Calculated properties

| Compound | Symmetry | Case | Functional | Density of states within about 0.2 eV of the Fermi level [states/eV per atom] | Spin polarisation near the Fermi level [%] | Largest spin moment on one atom [μB] |
|---|---|---|---|---|---|---|
| RuCoPdNi | Pmmm, no. 47 | (001) biaxial strain, ε = -1.5% | PBEsol | 1.423 | -10.28 | 1.804 |